First-principles data

formula	space group	functional	remark	result
monoclinic Pd5P	C2/m	r2SCAN	-	shortest Pd–P bond length 2.27 Å
monoclinic Li4Co3Ti3Sn2O16	Cm	r2SCAN+U	-	mean atomic volume 10.2 Å³ per atom
MnCu5Zn6	Immm	r2SCAN	-	bulk elastic modulus 124 GPa
tetragonal SmPS4	I41/acd	r2SCAN	-	mean Bader atomic volume of samarium 18.0 Å3; mean Bader atomic volume of phosphorus 9.9 Å3; mean Bader atomic volume of sulfur 28.5 Å3
tetragonal Pd4Cu3Al	I4/mmm	r2SCAN	-	CIELAB lightness L* 82; CIE 1976 a* coordinate 0.00; CIE b* 8; CIELAB chroma C* 8
orthorhombic CoHfTe2	Cmce	r2SCAN+rVV10	-	N(EF) with SOC 0.23 per eV per atom
tetragonal La5Ga2Sb	I4/mcm	r2SCAN	-	total ms (with SOC) 0.34 μB per formula unit
monoclinic Ag2CuP4O12	C2/c	r2SCAN+U	-	mean Bader atomic volume of silver 20.2 Å3; mean Bader atomic volume of copper 9.3 Å3; mean Bader atomic volume of phosphorus 2.9 Å3; mean Bader atomic volume of oxygen 15.2 Å3
orthorhombic PrIrGe	Pnma	r2SCAN	-	occupation n_5d per Pr atom 2.3; occupied Pr 5d band centre relative to EF -2.63 eV; occupation n_5d per Ir atom 8.0; occupied Ir 5d band centre relative to EF -2.85 eV; occupation n_4s per Ge atom 1.4; occupied Ge 4s band centre relative to EF -9.32 eV
hexagonal Ti2Ge	P63/mmc	r2SCAN	-	reflectivity for light of wavelength 450 nm 48 %; reflectivity for light of wavelength 550 nm 52 %; reflectivity for light of wavelength 633 nm 52 %; reflectivity for light of wavelength 650 nm 53 %
tetragonal SrScMg2	P4/mmm	r2SCAN	-	occupation n_3d per Sc atom 2.1; occupied Sc 3d band centre relative to EF -0.86 eV
orthorhombic BaIrSi	Cmce	r2SCAN	metallic, and in good metals electrons carry most of the heat	B/G 3.09; longitudinal wave speed cL 3.85 km/s; shear sound velocity 1.83 km/s; mean sound velocity vm 2.06 km/s; Debye temperature (ΘD) 206 K; minimum lattice contribution to the thermal conductivity 0.47 W/m-K
orthorhombic K2Zn3S4	Ibam	r2SCAN	-	Vzz(K) 0.64 ×10²¹ V/m²; potassium electric field gradient (EFG) asymmetry parameter 0.37; size of the K NMR quadrupolar coupling CQ 0.936 MHz; max. NQR freq. (K) 0.478 MHz; Vzz(S) -3.48 ×10²¹ V/m²; sulfur electric field gradient (EFG) asymmetry parameter 0.93
orthorhombic Cu3Ag	Cmcm	r2SCAN	-	intraband plasma frequency 8.31 eV; rms electron group velocity at EF 11.2 ×10⁵ m/s; resistivity–mean free path product (ρλ) 8.28 ×10⁻¹⁶ Ω m²; minimum plasma energy ħω_p 8.01 eV; plasma frequency along the direction where it is highest 8.49 eV; ρλ product along the best axis 8.01 ×10⁻¹⁶ Ω m²
ZnAl2Te3Se	P1	r2SCAN+rVV10 shifted to the HSE06 gap	-	refractive index at 589 nm for light polarized at 42° to b 2.85; index of refraction at 33° to the a-axis for a wavelength of 589 nm 2.87; principal index of refraction at λ = 589 nm with vibration direction 52° from c 2.91
monoclinic K2CeAcO4	P2/m	r2SCAN+U	-	mean atomic volume 19.1 Å³ per atom
monoclinic Ag2NbO2(PO4)	C2/m	r2SCAN	-	energy above hull (E_hull) 26 meV per atom; cohesive energy per atom 5.20 eV per atom; calculated density 5.43 g/cc
rhombohedral bismuth antimonide	R-3m	r2SCAN+rVV10	-	size of the Sb NMR quadrupolar coupling CQ 60.0 MHz; max. NQR freq. (Sb) 18.0 MHz
tetragonal Tl4SnTe3	I4/mcm	r2SCAN	-	electronic band gap at the r2SCAN level without SOC 0.24 eV
monoclinic SrPd2Al8	C2/m	r2SCAN	-	width of the photon-energy range with hyperbolic dispersion 0.00 eV; avg. Im ε_inter for λ from 800 to 2500 nm 38
hexagonal Cu2Th3S7	P63	r2SCAN	-	enthalpy of formation -1.82 eV per atom
hexagonal K3Cr2Br9	P63/m	r2SCAN+U+rVV10	-	Vzz(Cr) -0.10 ×10²¹ V/m²; chromium electric field gradient (EFG) asymmetry parameter 0.35; size of the Cr NMR quadrupolar coupling CQ 0.363 MHz; max. NQR freq. (Cr) 0.185 MHz
hexagonal Mg2MnNi3	P63/mmc	r2SCAN	-	intraband plasma frequency 3.88 eV; rms electron group velocity at EF 4.25 ×10⁵ m/s; resistivity–mean free path product (ρλ) 15.2 ×10⁻¹⁶ Ω m²; minimum plasma energy ħω_p 3.71 eV; plasma frequency along the direction where it is highest 3.96 eV; ρλ product along the best axis 15.1 ×10⁻¹⁶ Ω m²
tetragonal Ni12CuSb3	P4/mmm	r2SCAN	-	occupation n_3d per Ni atom 8.9; occupied Ni 3d band centre relative to EF -2.00 eV; occupation n_3d per Cu atom 9.7; occupied Cu 3d band centre relative to EF -2.83 eV; occupation n_5s per Sb atom 1.6; occupied Sb 5s band centre relative to EF -11.03 eV